Calculations on Al<sub>2</sub>BPAs<sub>2</sub> in P3m1 with MACE-MPA-0 (machine-learned potential) (remark: without LO-TO splitting) yield a highest zone-center phonon frequency of 515 cm⁻¹.
Calculations on Mn<sub>2</sub>C in Pnnm with r2SCAN yield a volume of 10.6 Å³ per atom.
Calculations on K<sub>6</sub>Zn<sub>3</sub>O in C2/m with PBEsol yield a volume of 34.6 Å³ per atom.
Calculations on Mg2V2I3Br5 in Cm with SCAN0 (remark: not the ground state; doubtful: it includes the strain energy of another functional's geometry) yield an energy of mixing from MgVI4 and MgVBr4 in the P2/m structure of 8.818 meV/atom.
With HSE06, we obtain for MgCdTe<sub>2</sub> in P4/mmm a density of states within about 0.2 eV of the Fermi level of 0.247 states/eV per atom and a mean Fermi velocity of 3.519 10⁵ m/s.
With AM05, we obtain for RbLiGeF<sub>6</sub> in P312 (remark: doubtful) a hole mass (harmonic mean over directions) of 8.360 m_e.
With PET-OMat-S (machine-learned potential), we obtain for Zn<sub>3</sub>SSe<sub>2</sub> in I-4m2 a volume of 22.4 Å³ per atom.
With PET-OMAD-S (machine-learned potential), we obtain for L21 ScPd<sub>2</sub>In (lattice fixed to that of TiPd<sub>2</sub>In) (remark: without LO-TO splitting) a highest zone-center phonon frequency of 238 cm⁻¹.
With r²SCAN+D3(BJ), we obtain for W<sub>2</sub>Se<sub>3</sub>Te in Cm a calculated band gap of 1.06 eV.
Calculations on ScOI in C2/m with rVV10 yield a formation energy of -2.84 eV per atom.
With r2SCAN, we obtain for Mn<sub>3</sub>AsTe<sub>4</sub> in I-42m (remark: not the ground state) a net magnetic moment of 1.75 μB per atom.
With optB88-vdW, we obtain for YScPdPt in Amm2 (remark: doubtful: it includes the strain energy of another functional's geometry) a formation energy of -1.11 eV per atom.